compound; system; functional; remark; result
WSSe/MoSeS van der Waals heterostructure; -; r2SCAN+rVV10; -; "binding energy between the layers 17.77 meV/Å^2; interlayer separation 3.488 Å; dipole-induced potential step at the interface -0.086 eV"
monolayer SnS on Pd(110); -; r2SCAN+rVV10 with HSE06 band edges; "the sheet didn't stay whole; this method failed a lab check: a barrier's change between two contacts, against spectra"; "electron barrier height 0.909 eV; hole barrier height 1.229 eV"
epitaxial SrHfO3/Ge (100), with 0 added O atoms; -; r2SCAN with dielectric-dependent hybrid r2SCAN band edges; this method failed its lab check; "hole tunneling barrier 3.82 eV; Ec(insulator) − Ev(semiconductor) 3.16 eV"
R-3 NiTiO3(0001) on P-3m1 SrMg2As2(0001); -; r2SCAN+rVV10 with HSE06 band edges; -; "valence-band edge of the film above that of the substrate -2.71 eV; conduction-band edge of the film above that of the substrate -0.41 eV"
Ba0.5Sr0.5Ti0.5Ge0.5O3/AgTaO3 on AgTaO3(001); -; a dielectric-dependent hybrid+SOC; this method failed a lab check: barrier for electrons; conduction-band edge of the second layer above that of the first layer -0.695 eV
Ti3Be on amorphous Al2O3; -; r2SCAN with HSE06 band edges; "a learned potential made the glass; doubtful"; hole barrier height 4.51 eV
α-GaF3 (01-12) grown on orthorhombic perovskite YScO3 (110); -; r2SCAN+rVV10; -; "ideal work of separation (W_sep) 2.15 J/m2; smallest cross-interface atomic separation 1.82 Å; interfacial dipole shift 2.40 eV"
type-A NiSi2(111)/Si(111) interface with C substituted for Si; incorporated dose: 1.95x10^14 at/cm2; HSE06; "another sort of site lies lower; a lone dopant may differ; an idealized interface; the same calculation in r2SCAN failed its lab check"; "impurity energy at the interface relative to the Si interior -0.11 eV; interface segregation energy with respect to a bulk-like site in NiSi2 -2.28 eV; partitioning energy (bulk NiSi2 minus bulk Si) 2.17 eV; change in electron barrier height upon doping 0.09 eV"
WIr3–β-Ga2O3 (100) interface; -; r²SCAN; -; interface energy per unit area 2.74 J/m2
Ca(111) on V2C(111) (ζ-Fe2N structure); -; r2SCAN+rVV10; -; "separation work 2.13 J/m2; metal–substrate work of adhesion Wa (not exceeding 2σ_metal) 1.12 J/m2; equilibrium contact angle 0 degrees; interface spacing 1.66 Å"
film of Li (110) on Pd2Si (10−11); -; r2SCAN+rVV10; -; interface spacing 1.07 Å
TaIr–H-terminated diamond (111) interface; -; r²SCAN; -; interface energy per unit area 1.68 J/m2
largely disordered Zr3Ni/a-Al2O3 interface, with 4.5 interfacial O atoms per nm²; -; r²SCAN; "a learned potential made the glass; this method failed its lab check"; eWF 3.286 eV
P-3m1 Ta2C(0001) on P-62m SrP(10-10); -; r2SCAN+rVV10 with HSE06 band edges; this method failed a lab check: a barrier's change between two metals on one substrate; "electron barrier height 0.20 eV; hole barrier height 0.94 eV"
hexagonal C (0001) grown on orthorhombic AlGaN2 (010) [wurtzite (10-10)]; -; r2SCAN+rVV10; this method failed a lab check: work of separation; ideal work of separation (W_sep) 0.40 J/m2
cubic ZrO2 (111) grown on chalcopyrite MgGeAs2 (100); -; r2SCAN+rVV10; -; "ideal work of separation (W_sep) 0.88 J/m2; smallest cross-interface atomic separation 1.99 Å; interfacial dipole shift -0.59 eV"